PET-OMat-S (machine-learned potential) predicts that Pb₃SnHgTe₅ in R3m, #160 has a V/N of 33.7 Å³ per atom.

DFT-PBEsol gives Mg₄Sn₃GeAs₈ in P1, #1 (+2% uniaxial strain along [001]) a V/N of 27.0 Å³ per atom.